Compound	Space group	Theory	Formation enthalpy [eV atom⁻¹]
Lu3Si2	#127	r²SCAN	-0.74
KBaSrLaTi4O12	Amm2	HSE	-3.21
Au7Ni	#225	revTPSS	0.07
N2NaRe	#194	r²SCAN	-0.50
inverse perovskite La3NSn	-	r²SCAN	-1.15
FeNiPt2	P4/mmm	r²SCAN	-0.30
Ba3TiO5	P4/ncc	HSE	-3.00
Cs2NaTa2As4O12Cl	Fd-3	r²SCAN	-2.02